First-principles data

strontium tetrasulfide (P2/m, monoclinic) by r2SCAN (remark: doubtful) => density of states within about 0.2 eV of the Fermi level 0.427 states/eV per atom